r²SCAN gives RhLa2CaS6 (R-3, No. 148) an average volume per atom of 23.0 Å³ per atom. r2SCAN+SOC gives La4Ba4SbAs3 (Amm2, No. 38) an average volume per atom of 34.9 Å³ per atom. r²SCAN gives GaCoPt (P-1, No. 2) an average volume per atom of 13.7 Å³ per atom. HSE06 gives HgCd3S4 (Pmn21, No. 31) an average volume per atom of 25.7 Å³ per atom.